| Crystal | Functional | a_iso(¹³C) at C1 [MHz] | Mean number of nuclear memory spins per centre | FID time T2* [µs] | T2^Hahn [ms] |
|---|---|---|---|---|---|
| negatively charged NV center with three side-site silicon atoms in diamond strained by (−1%, −1%, 0%) with carbon-13 at 0.5% and silicon-29 at 10% abundance | Our DFT code (PBE, 216 sites) and PyCCE | 150 | 0.429 | 3.55 | 1.88 |
| NV⁻ in 3C-SiC at (+0.5, +0.5, 0)% strain, 0.5% ¹³C and 1.5% ²⁹Si | VASP (PBE) and PyCCE | 39.8 | 0.193 | 4.95 | 3.16 |